Simulation summary

At the r²SCAN+rVV10 level, a neutral In atom on Ga's site in H-covered GaN(0001)-2×2 with N adatoms (1.05 nm² cell) (remark: this method missed its lab check) shows a segregation energy from the fifth atomic layer to the top atomic layer (a covered site) (negative if favourable) of -0.22 eV, a segregation energy from the fifth atomic layer to the top atomic layer (a site that bears an adatom) (negative if favourable) of -0.70 eV and a segregation energy from the fifth atomic layer to the third atomic layer (negative if favourable) of -0.70 eV.